Computed values

According to PBEsol, the (001) face of FeCo₄ (space group C2/m, monoclinic) (slab thickness = 5.3 Å) has a mean NN distance of 2.380 angstrom, a film thickness (nucleus to nucleus) of 3.990 angstrom and a minimum nearest-neighbour distance of 2.369 angstrom. At the PBEsol level, the (010) face of Sc₃Al₂N₅ (space group Immm, orthorhombic) (slab thickness = 8.8 Å) shows a mean NN distance of 2.103 angstrom, a film thickness (nucleus to nucleus) of 6.653 angstrom and a minimum nearest-neighbour distance of 2.033 angstrom.